| Crystal | Space group | System | Functional | Remark | Result |
|---|---|---|---|---|---|
| wurtzite GaN containing 16.7 at.% indium relative to total cations | - | (0001) film at -2% biaxial strain, one quasi-random Ga40In8N48 cell | GGA-PBEsol | not checked against measurements | lattice constant a 3.176 Å; lattice constant c 5.329 Å |
| wurtzite CoO(0001) with 5.7 bridging OH per nm² (a model of cobalt's native oxide) | - | reaction O-H* + Mo(NMe2)4 → O-Mo(NMe2)3* + HNMe2 (Mo(NMe2)4 = tetrakis(dimethylamido)molybdenum), 1.40 nm² cell | r²SCAN+rVV10 | - | Bader charge of the reacting H atom at the transition state 0.59 e; Bader charge of the reacting Mo atom at the transition state 2.08 e; Bader charge of the reacting N atom at the transition state -1.16 e |
| gaseous [Ag(OH)]2 | - | - | PBE0-D3(BJ) | - | dipole moment 0.00 D; HOMO energy -6.38 eV; computed HOMO-LUMO gap 4.17 eV; zero-point energy 68.4 kJ/mol; standard entropy at 298 K 351 J/(mol K); harmonic wavenumber of the strongest infrared band 352 cm-1 |
| SiF$_3$CH$_3$(a) → SiF$_2$CH$_3$(a) + F(a) on NiSi(111)-Ni/Si | - | - | RPBE//rev-vdW-DF2 | the reactant is unbound in this method, so this means little | activation barrier from the adsorbed reactant 1.10 eV |
| Al$_2$O$_3$/In$_{0.5}$Ga$_{0.5}$As(110) | - | model's 2 Ga atoms bonded to three As in the In0.5Ga0.5As in a stack | PBEsol on HSE06 geometries | atoms' shifts narrowly missed their lab check; one small model of the interface; the alloy is an ordered stand-in | mean initial-state Ga 2p binding-energy shift (relative to the mean line inside the In0.5Ga0.5As) 0.13 eV; lowest initial-state Ga 2p binding-energy shift (relative to the mean line inside the In0.5Ga0.5As) 0.13 eV; highest initial-state Ga 2p binding-energy shift (relative to the mean line inside the In0.5Ga0.5As) 0.13 eV |
| two-atom system of uncharged Ga and Lu in free space | - | lowest electronic state found, relative to the separate atoms | scalar-relativistic r²SCAN | not checked against measurements | interaction energy (1.4 Å apart) 28.43 eV; interaction energy (1.5 Å apart) 18.86 eV; interaction energy (1.6 Å apart) 12.44 eV; interaction energy (1.8 Å apart) 5.172 eV; interaction energy (2 Å apart) 1.490 eV; interaction energy (2.2 Å apart) -0.508 eV |
| scandium-doped wurtzite GaN, 16.7% of cation sites, column-ordered along the c direction | - | stress-free, Ga40Sc8N48 cell, lowest unconstrained path found for polarization reversal in 48 formula units | GGA-PBEsol | not checked against measurements | switching barrier 94.3 meV per formula unit |
| gaseous InBr3(C2H4) | - | name: tribromo(ethylene)indium | ωB97M-V without VV10//ωB97X-D3(BJ) | not checked against measurements | mean static electronic polarizability 19.0 Å³ |
| reactant-complex minimum on the gas-phase potential energy surface for WCl$_5$ + cyclo[OSiH$_2$OSiH$_2$OSiH$_2$] → W(OSiH$_2$OSiH$_2$OSiH$_2$Cl)Cl$_4$ | - | doublet; second reactant: a molecular model of a siloxane ring of three Si; surface modeled: silica | PBE0-D3(BJ)//ωB97X-D3(BJ) | not checked against measurements; strong spin-orbit coupling is left out | enthalpy at 298 K relative to the separated reactants -48.8 kJ/mol |
| an O vacancy in amorphous In-Ga-Zn oxide (In:Ga:Zn = 5:1:3) | - | mean over sites | HSE | a learned potential made the glass; not checked against measurements | lowest single-hop barrier (charge +2, the vacancy moves) 0.66 eV |
| TiAl | P4/mmm | bound B–vacancy pair, with the vacancy on the Ti site,, B next to 4 Ti and 8 Al, including the vacancy's formation, B taken from B2H6 with release of H2, removed Ti referred to the pure element | PBEsol on rescaled r²SCAN geometries | not checked against measurements; run without spin, though r2SCAN would give the crystal moments | solution energy (without zero-point energy) 1.73 eV |
| HfHCl$_2$ + H⁻ channel of DEA to gaseous HfH$_2$Cl$_2$ | - | - | B2GP-PLYP-D3(BJ)//ωB97X-D3(BJ) | not checked against measurements | thermochemical threshold energy at 0 K 2.72 eV |